* HTB-FeF3 in Cmcm: r2SCAN+U vibrational free energy (50 K) 54 meV/atom, vibrational free energy (100 K) 52 meV/atom, vibrational free energy (200 K) 41 meV/atom, vibrational free energy (298 K) 21 meV/atom, vibrational free energy (600 K) -78 meV/atom, vibrational free energy (1000 K) -266 meV/atom